{"formula": "V7Rh", "sg": "I4/mmm, no. 139", "case": "Mo_V defect (next to 1 Rh and 13 V), 1 out of 28", "xc": "MS1", "remark": "doubtful: it includes the strain energy of another functional's geometry", "energy of substitution [eV]": -0.15}
{"formula": "ScZr2P", "sg": "Cmcm, no. 63", "case": "B_P defect, 1 out of 6", "xc": "DFT (PBEsol)", "energy of substitution [eV]": 2.69}
{"formula": "V3Al2C", "sg": "P4132, no. 213", "case": "B_C defect, 1 out of 4", "xc": "r²SCAN+D3(BJ)-ATM", "energy of substitution [eV]": 0.58}
{"formula": "L12 FePd3", "sg": "Pm-3m, no. 221", "case": "In_Pd defect, 1 out of 24", "xc": "DFT (PBEsol)", "energy of substitution [eV]": -0.60}
{"formula": "Zr3O", "sg": "P6322, no. 182", "case": "Pb_Zr defect, 1 out of 18", "xc": "r2SCAN meta-GGA", "energy of substitution [eV]": 0.95}
{"formula": "Nb6WAl", "sg": "Pm-3, no. 200", "case": "Cd_Al defect, 1 out of 4", "xc": "HSE06 hybrid DFT", "energy of substitution [eV]": 1.65}
{"formula": "Na3TeH", "sg": "P63/mmc", "case": "Se substituting for Te, 1 in 6", "xc": "PBEsol+D3(BJ)", "remark": "doubtful: it includes the strain energy of another functional's geometry", "energy of substitution [eV]": -0.22}
{"formula": "Pt2Si3", "sg": "P63/mmc, no. 194", "case": "Ni_Pt defect, 1 out of 16", "xc": "r2SCAN meta-GGA", "energy of substitution [eV]": 0.46}
{"formula": "Fe3Al", "sg": "Fm-3m, no. 225", "case": "Re_Fe defect (next to 8 Fe), 1 out of 24", "xc": "DFT (PBEsol)", "energy of substitution [eV]": 0.14}
{"formula": "Ba2InSbSe5", "sg": "P21, no. 4", "case": "Br_Se defect (next to 1 In and 2 Sb), 1 out of 20", "xc": "DFT (PBEsol)", "remark": "doubtful", "energy of substitution [eV]": -0.18}
{"formula": "SnGe9Si2", "sg": "P-4m2", "case": "Sb substituting for Sn, 1 in 4", "xc": "HSE06 hybrid DFT", "remark": "doubtful: it includes the strain energy of another functional's geometry", "energy of substitution [eV]": 0.75}
{"formula": "Pb3Sn2HgTe6", "sg": "Pm, no. 6", "case": "Ga_Pb defect (site 2 of 3), 1 out of 6", "xc": "MACE-MPA-0 (machine-learned potential)", "energy of substitution [eV]": 0.46}
{"formula": "Co3N", "sg": "P6322, no. 182", "case": "Br_N defect, 1 out of 6", "xc": "r2SCAN meta-GGA", "remark": "doubtful", "energy of substitution [eV]": 3.14}
{"formula": "B2 W0.5Mo0.5", "sg": "Pm-3m, no. 221", "case": "vanadium substitutional on W, 1 out of 16", "xc": "r²SCAN+SOC", "energy of substitution [eV]": -0.55}
{"formula": "Y2Hf3Zn2", "sg": "R3m, no. 160", "case": "In_Zn defect (next to 4 Hf, 4 Y and 3 Zn), 1 out of 8", "xc": "optB88-vdW", "remark": "doubtful: it includes the strain energy of another functional's geometry", "energy of substitution [eV]": 0.19}
{"formula": "SnPSe3", "sg": "P21/c", "case": "Bi substituting for Se (site 2 of 3), 1 in 24", "xc": "DFT (PBEsol)", "energy of substitution [eV]": 1.05}